Simulation summary

reaction Rh(EtCp)(chd)(g) → Rh(s) + chd(g) + 7/6 C6H6(g) + H2(g), chd: 1,3-cyclohexadiene
functional: optB88-vdW//rev-vdW-DF2
remark: this method missed its lab check, putting depositions too far uphill
ΔE_elec of reaction: 0.11 eV
ΔrG at 200 °C, pi = 1 bar for every gas: -1.59 eV
ΔrG at 300 °C, pi = 1 bar for every gas: -1.89 eV
ΔrG at 400 °C, pi = 1 bar for every gas: -2.18 eV

reaction 5 RhF6(g) + 13 SiH3CH3(g) → Rh5Si3(s) + 10 SiF3CH3(g) + 39/2 H2(g) + 3 CH3(g)
functional: RPBE//rev-vdW-DF2
remark: this method missed its lab check, putting depositions too far uphill
ΔE_elec of reaction: -73.47 eV
ΔrG at 200 °C, pi = 1 bar for every gas: -82.01 eV
ΔrG at 300 °C, pi = 1 bar for every gas: -83.61 eV
ΔrG at 400 °C, pi = 1 bar for every gas: -85.25 eV

reaction Ir(MeCp)(cod)(g) + 75/2 O3(g) → Ir(s) + 14 CO2(g) + 75/2 O2(g) + 19/2 H2O(g), cod: 1,5-cyclooctadiene
functional: rev-vdW-DF2
remark: this method missed its lab check, putting depositions too far uphill
ΔE_elec of reaction: -127.19 eV
ΔrG at 200 °C, pi = 1 bar for every gas: -142.39 eV
ΔrG at 300 °C, pi = 1 bar for every gas: -145.69 eV
ΔrG at 400 °C, pi = 1 bar for every gas: -148.91 eV

reaction TaCl5(g) + 5/3 (CH3)3CNH2(g) → TaN(s) + 5/3 CH3C(CH2)CH3(g) + 1/3 N2(g) + 5 HCl(g)
functional: r2SCAN+rVV10//rev-vdW-DF2
remark: this method missed its lab check, putting depositions too far uphill
ΔE_elec of reaction: 4.26 eV
ΔrG at 200 °C, pi = 1 bar for every gas: 0.79 eV
ΔrG at 300 °C, pi = 1 bar for every gas: 0.20 eV
ΔrG at 400 °C, pi = 1 bar for every gas: -0.39 eV